DFT results

gas-phase reaction BMe → B + Me by PBE0-D3(BJ) -> B-C distance to the leaving ligand in the reactant 1.530 Å, total Wiberg-Mayer bond order to the leaving ligand 1.16, relaxed force constant of the bond that breaks 381 N/m, Bader charge on the leaving ligand in the reactant -0.74 e, electronic dissociation energy to unrelaxed fragments 424 kJ/mol
gas-phase reaction BMe3 → BMe2 + Me by PBE0-D3(BJ) -> B-C distance to the leaving ligand in the reactant 1.568 Å, total Wiberg-Mayer bond order to the leaving ligand 1.03, relaxed force constant of the bond that breaks 368 N/m, Bader charge on the leaving ligand in the reactant -0.67 e, electronic dissociation energy to unrelaxed fragments 487 kJ/mol
gas-phase reaction BMe2(NMe2) → BMe(NMe2) + Me by PBE0-D3(BJ) -> B-C distance to the leaving ligand in the reactant 1.587 Å, total Wiberg-Mayer bond order to the leaving ligand 0.99, relaxed force constant of the bond that breaks 352 N/m, Bader charge on the leaving ligand in the reactant -0.67 e, electronic dissociation energy to unrelaxed fragments 479 kJ/mol